Calculations on GdMn2O5Ra [P4/mmm] with r²SCAN+U yield a magnetic moment of 0.78 μB/atom.

Calculations on Cs2F12MgV3 [C2/m] with r²SCAN+U yield a magnetic moment of 0.39 μB/atom.

Calculations on FeGe2In3Y3 [P-62m] with r²SCAN yield a magnetic moment of 0.00 μB/atom.

Calculations on Br4Cs2F2U [C2/m] with r²SCAN+U yield a magnetic moment of 0.22 μB/atom.

With r²SCAN+U, we obtain for CrMoO6Sn [P42nm] a magnetic moment of 0.44 μB/atom.

With r²SCAN, we obtain for AlFeV6 [Pm-3] a magnetic moment of 0.08 μB/atom.

Calculations on CCl3Gd3 [I4132] with r²SCAN yield a magnetic moment of 0.01 μB/atom.

Calculations on Cs2CuF6K double perovskite with r²SCAN yield a magnetic moment of 0.00 μB/atom.

Calculations on Ag3CeF8 [R-3m] with r²SCAN yield a magnetic moment of 0.08 μB/atom.

Calculations on Cu3Ir2 [R-3m] with r²SCAN yield a magnetic moment of 0.00 μB/atom.

Calculations on Na5O6U [C2/m] with r²SCAN yield a magnetic moment of 0.08 μB/atom.

With r²SCAN+U, we obtain for Br6HgTlU [P-31c] a magnetic moment of 0.00 μB/atom.

Calculations on FeO6WZn2 [P1] with r²SCAN+U yield a magnetic moment of 0.00 μB/atom.

Calculations on Br8K6Tl [P-31m] with r²SCAN+rVV10 yield a magnetic moment of 0.00 μB/atom.

With r²SCAN+U, we obtain for Cs3Mn2O4 [P21/c] a magnetic moment of 0.00 μB/atom.

Calculations on O6PtSr2Zn [R-3] with r²SCAN yield a magnetic moment of 0.20 μB/atom.